Simulation summary

We ran transition-state theory on optB88-vdW//r2SCAN+rVV10 on SiH2I2 adsorbed on a full inhibitor layer of aniline (bound by aniline → C6H6N* + ½ H2; 2.7 per nm²), less one molecule per cell, on bare tungsten(110) (in-plane cell area 1.48 nm²) (remark: not checked against measurements; with estimated vibrations) and found that its activation energy of non-dissociative desorption at 400 °C (Arrhenius) is 3.28 eV, its log10 of the molecular desorption rate constant in s⁻¹ at 250 °C is -14.3, its log10 of the molecular desorption rate constant in s⁻¹ at 400 °C is -7.3 and its log10 of the molecular desorption rate constant in s⁻¹ at 550 °C is -2.8.
We ran transition-state theory on rev-vdW-DF2//r2SCAN+rVV10 on the reaction [C6H5O3P]H* + Ru(EtCp)2 → [C6H5O3P]Ru(EtCp)* + EtCpH (Ru(EtCp)2 = bis(ethylcyclopentadienyl)ruthenium) at a full inhibitor layer of phenylphosphonic acid (bound by PhPO3H2 + OH* → PC6H6O3* + H2O; 3.4 per nm²) on amorphous SiO2 with 4.1 OH/nm² (lateral cell area 1.45 nm², under 10 Pa of gas) (remark: not checked against measurements; from a constrained structure, not a true saddle; one patch of a glass that a learned potential made; the slab has a lower form; with estimated vibrations) and found that its Arrhenius activation energy of the reaction from the adsorbed state at 250 °C is 2.35 eV, its log10[k(250 °C)/s⁻¹] for the adsorbed precursor state reacting is -11.6, its log10 of the reverse rate constant in s⁻¹ at 250 °C is 2.0 and its log10 of the probability of reaction per gas-surface collision at 250 °C is -25.0.
When the reaction MoCl5 → MoCl4* + Cl* at a full inhibitor layer of benzenethiol (bound by PhSH → C6H5S* + ½ H2; 2.8 per nm²) on TiN (100), bare (in-plane cell area 1.78 nm²) is calculated with r2SCAN+rVV10 (remark: the inhibitors move aside, over an unknown barrier), the reacting Mo–Cl bond distance at the saddle point is 3.88 Å and the reacting Cl–Ti bond distance at the saddle point is 2.39 Å.
When the reaction AlCl3 → AlCl* + Cl* + Cl* on bare molybdenum(110) (in-plane cell area 1.12 nm²) is calculated with r2SCAN+rVV10 (remark: not checked against measurements), the final-state energy with products adsorbed, relative to reactants at infinite separation is -3.89 eV.
We ran ωB97M-V//r2SCAN+rVV10 on the reaction N-H* + Ru(dmbd)(CO)3 → N-Ru(CO)3(dmbd·H)* (Ru(dmbd)(CO)3 = tricarbonyl(2,3-dimethylbutadiene)ruthenium) on a-Si3N4 (F: 4.3 nm⁻², NH: 4.3 nm⁻²) (in-plane cell area 1.16 nm²) (remark: r2SCAN+rVV10 missed its lab check on barriers; its edge-sharing tetrahedra may be unusually reactive; one patch of a glass that a learned potential made; the slab has a lower form) and found that its barrier height measured from the adsorbed state is 2.34 eV and its TS energy relative to separated reactants is 1.46 eV.
When the reaction [C4H6O2]H* + RuO4 → [C4H6O2]ORuO2(OH)* at a full inhibitor layer of butanoic acid (bound by nPrCOOH → C4H7O2* + ½ H2; 6.3 per nm²) on bare ruthenium(0001) (in-plane cell area 1.57 nm²) is calculated with rev-vdW-DF2//r2SCAN+rVV10 (remark: not checked against measurements), the final-state energy with products adsorbed, relative to reactants at infinite separation is -1.30 eV.
When the reaction [C5H4N]* + HfCp2Me2 → Me* + [C5H4N]Hf(C5H5)2Me* (HfCp2Me2 = bis(cyclopentadienyl)dimethylhafnium) at a full inhibitor layer of pyridine (bound by pyridine → C5H4N* + ½ H2; 4.7 per nm²) on bare copper(111) (in-plane cell area 1.48 nm²) is calculated with optB88-vdW//r2SCAN+rVV10 (remark: not checked against measurements; from a constrained structure, not a true saddle), the TS energy relative to separated reactants is 4.49 eV and the barrier height measured from the adsorbed state is 5.26 eV.
When the reaction O-H* + MoO2Cl2 → O-MoO2Cl* + HCl at a full inhibitor layer of 3-hexyne (bound by hexyne + H* → C6H11*; 2.5 per nm²), less one molecule per cell, on amorphous HfO2 with 6.7 OH/nm² (in-plane cell area 1.19 nm²) is calculated with HSE06-D3(BJ)//r2SCAN+rVV10 (remark: not checked against measurements; from a constrained structure, not a true saddle; one patch of a glass that a learned potential made), the TS energy relative to separated reactants is -1.21 eV and the inhibitor-induced shift in transition-state energy (inhibited minus uninhibited surface, each at its best site) is -0.06 eV.
When the reaction Mo(CO)2(NO)* + H2 → Mo(CO)(NO)(H2)* + CO (with further changes of bonds, with the co-reactant's H-H bond parted) on hydroxylated monoclinic ZrO2(-111), with 4.5 bridging OH per nm², carrying the product of O-H* + Mo(MeCp)(CO)2(NO) → O-Mo(CO)2(NO)* + MeCpH (lateral cell area 1.33 nm², under 10 Pa of gas) is calculated with transition-state theory on r2SCAN+rVV10 (remark: not checked against measurements; the reference surface relaxed to a lower form), the Arrhenius activation energy of the reaction from the adsorbed state at 250 °C is 0.93 eV, the log10(ν / s⁻¹) of the reaction out of the adsorbed state at 250 °C is 10.1, the log10[k(250 °C)/s⁻¹] for the adsorbed precursor state reacting is 1.1, the log10 of the reverse rate constant in s⁻¹ at 250 °C is 12.4 and the log10 of the probability of reaction per gas-surface collision at 250 °C is -11.2.